- GeO6SiSn in P312, (0001) biaxial strain, ε = -1.5%: r²SCAN lowest optical phonon at the zone centre (negative if imaginary) 222.7 cm⁻¹, mean electronic relative permittivity 3.770, long-wavelength refractive index (mean over directions) 1.942, birefringence (extraordinary less ordinary index) -0.015
- Ga4S3Se2Te in P1: PET-OMat-S (machine-learned potential) energy of formation -0.55 eV per atom
- Cl2La2O6SSe in Pm: r²SCAN volume 23.2 Å³ per atom
- intermetallic MgTiGa2 in P4/mmm, +0.8% uniaxial strain parallel to [001]: HSE06 lowest optical phonon at the zone centre (negative if imaginary) 152.1 cm⁻¹
- CsLiTe (cesium lithium telluride) in P-6m2: PBEsol bulk modulus 18 GPa
- MgZnSnO4 (magnesium zinc tin oxide) in Imma: PET-OMat-S+D3(BJ) (machine-learned potential) shear modulus (Hill average) 69.40 GPa, Young's modulus (Hill average) 179.0 GPa, Poisson's ratio (Hill average) 0.289, longitudinal speed of sound in a polycrystal 6.509 km/s, transverse speed of sound in a polycrystal 3.543 km/s, elastic Debye temperature 518.5 K
- K3Ag3Sb2 (potassium silver antimonide) in R-3m: PET-MAD-S 1.6 (machine-learned potential) shear modulus (Hill average) 9.31 GPa, Young's modulus (Hill average) 24.11 GPa, elastic constant C11 32.54 GPa, elastic constant C12 10.96 GPa, elastic constant C13 12.72 GPa, elastic constant C33 39.54 GPa
- MgSSeZn in Cc: r²SCAN static permittivity 7.7
- CsK2Br3 (cesium potassium bromide) in P-3m1: HSE06 mean electron mass 0.38 electron masses
- BCaO3 in P1: DD-PBE0+SOC calculated smallest direct gap 8.733 eV
- GeSiSn8 in I-4: HSE06 calculated band gap 0.00 eV
- MgP4Si2Zn in I-4: HSE06 calculated band gap 2.04 eV